First-principles data

compound, case, theory, E(ε) − E(0) [meV/atom], direction-averaged in-plane stress σ_ip (positive for tension) [GPa]
gamma-TiCu, +1% (001) biaxial strain, EAM (force field), 0.689, 0.740